DFT results

We ran r2SCAN+rVV10 on the (001) surface of K9Sc6Sb7Se24 (C2/m) and found that its surface energy σ is 0.19 J m-2.
When TiCrO5(1 1 0) (Cc) (no spin) is calculated with r²SCAN, the surface energy σ is 0.39 J m-2.